formula	symmetry	lab value	method	remark	result
AsCa4ClSe2	I4/mmm, tetragonal	-	PET-MAD-S 1.6 (machine-learned potential)	-	isotropic shear modulus μ (Hill approximation) 31.06 GPa; Young's modulus (Voigt–Reuss–Hill average) 75.37 GPa; C11 107.4 GPa; C12 17.54 GPa; C13 17.48 GPa; C33 78.37 GPa
AlNi2Y	P4/mmm, tetragonal	-	PET-OMat-S (machine-learned potential)	-	isotropic shear modulus μ (Hill approximation) 32.07 GPa; Young's modulus (Voigt–Reuss–Hill average) 86.90 GPa; C11 114.8 GPa; C12 76.82 GPa; C13 99.06 GPa; C33 157.2 GPa
GePtSiTi	Pmn21, orthorhombic	-	MACE-MPA-0 (machine-learned potential)	-	isotropic shear modulus μ (Hill approximation) 49.68 GPa; Young's modulus (Voigt–Reuss–Hill average) 132.8 GPa; νH 0.336; isotropic aggregate VP 4.786 km s⁻¹; polycrystalline transverse sound velocity 2.377 km s⁻¹; Debye characteristic temperature from elastic data 313.7 K
AsB2KO6	R-3, rhombohedral	-	PBEsol	-	isotropic shear modulus μ (Hill approximation) 44.23 GPa; Young's modulus (Voigt–Reuss–Hill average) 109.8 GPa; C11 231.3 GPa; C12 36.83 GPa; C13 34.43 GPa
GaGeKS2Se2	C2, monoclinic	-	PET-OMAD-S+D3(BJ) (machine-learned potential)	-	isotropic shear modulus μ (Hill approximation) 10.90 GPa; Young's modulus (Voigt–Reuss–Hill average) 28.14 GPa; frequency of the highest optical mode at Γ in the computed cell 383.4 cm^-1; formation energy referenced to the I-4 phases of KGaGeS4 and KGaGeSe4 1.616 meV/atom; νH 0.291; isotropic aggregate VP 3.125 km s⁻¹
Cl3FK2V	Immm, orthorhombic	-	PET-OMat-S (machine-learned potential)	not the ground state	isotropic shear modulus μ (Hill approximation) 14.53 GPa; Young's modulus (Voigt–Reuss–Hill average) 37.04 GPa; νH 0.275; isotropic aggregate VP 4.382 km s⁻¹; polycrystalline transverse sound velocity 2.442 km s⁻¹; Debye characteristic temperature from elastic data 277.7 K
AgCu4In	Cmmm, orthorhombic	-	MACE-MPA-0 (machine-learned potential)	-	isotropic shear modulus μ (Hill approximation) 27.32 GPa; Young's modulus (Voigt–Reuss–Hill average) 75.59 GPa; νH 0.384; isotropic aggregate VP 3.997 km s⁻¹; polycrystalline transverse sound velocity 1.737 km s⁻¹; Debye characteristic temperature from elastic data 239.1 K
CaAl2Si2O8	P-3	CaAl2Si2O8 (Ca-feldspar, P-1): Young's modulus = 99 GPa; CaAl2Si2O8 (anorthite, P-1): shear modulus = 39.9 GPa (298 K, isotropic aggregate)	PBEsol	-	isotropic shear modulus μ (Hill approximation) 45.95 GPa; Young's modulus (Voigt–Reuss–Hill average) 119.8 GPa; C11 187.0 GPa; C12 81.58 GPa; C13 56.34 GPa
LaO6PtSb	P312, trigonal	-	MACE-MPA-0 (machine-learned potential)	-	isotropic shear modulus μ (Hill approximation) 44.44 GPa; Young's modulus (Voigt–Reuss–Hill average) 119.4 GPa; C11 207.8 GPa; C12 111.1 GPa; C13 92.11 GPa; C33 155.6 GPa
BaNb2O6 (barium metaniobate)	C2/m, monoclinic	-	MACE-MPA-0 (machine-learned potential)	-	isotropic shear modulus μ (Hill approximation) 35.68 GPa; Young's modulus (Voigt–Reuss–Hill average) 92.61 GPa; frequency of the highest optical mode at Γ in the computed cell 796.1 cm^-1; νH 0.298; isotropic aggregate VP 5.121 km s⁻¹; polycrystalline transverse sound velocity 2.748 km s⁻¹
As2CaCdRb2	P-4m2, tetragonal	-	PET-MAD-S 1.6 (machine-learned potential)	-	isotropic shear modulus μ (Hill approximation) 15.63 GPa; Young's modulus (Voigt–Reuss–Hill average) 38.96 GPa; C11 55.31 GPa; C12 11.86 GPa; C13 14.79 GPa; C33 38.75 GPa
F3NSr3	P21/m, monoclinic	-	PBEsol	-	isotropic shear modulus μ (Hill approximation) 31.63 GPa; Young's modulus (Voigt–Reuss–Hill average) 79.87 GPa; νH 0.263; isotropic aggregate VP 4.758 km s⁻¹; polycrystalline transverse sound velocity 2.700 km s⁻¹
O6Pb2Sn	C2/m, monoclinic	-	SevenNet-l3i5 (machine-learned potential)	-	isotropic shear modulus μ (Hill approximation) 30.53 GPa; Young's modulus (Voigt–Reuss–Hill average) 81.54 GPa; frequency of the highest optical mode at Γ in the computed cell 629.0 cm^-1; formation energy referenced to the C2/m phases of PbO2 and SnO2 9.196 meV/atom; νH 0.336; isotropic aggregate VP 3.933 km s⁻¹
AlAu5	Cmmm, orthorhombic	-	EAM (force field)	-	isotropic shear modulus μ (Hill approximation) 25.93 GPa; Young's modulus (Voigt–Reuss–Hill average) 73.38 GPa; νH 0.415; isotropic aggregate VP 3.288 km s⁻¹; polycrystalline transverse sound velocity 1.255 km s⁻¹; Debye characteristic temperature from elastic data 164.8 K
FeNiSi2	P4/mmm, tetragonal	-	MACE-MPA-0 (machine-learned potential)	-	isotropic shear modulus μ (Hill approximation) 79.26 GPa; Young's modulus (Voigt–Reuss–Hill average) 215.4 GPa; C11 393.4 GPa; C12 178.9 GPa; C13 206.1 GPa; C33 329.8 GPa
In3AlN2SbP	Cm	-	PET-OMAD-S (machine-learned potential)	-	isotropic shear modulus μ (Hill approximation) 29.74 GPa; Young's modulus (Voigt–Reuss–Hill average) 79.36 GPa; frequency of the highest optical mode at Γ in the computed cell 648.9 cm^-1; νH 0.334; isotropic aggregate VP 4.627 km s⁻¹; polycrystalline transverse sound velocity 2.308 km s⁻¹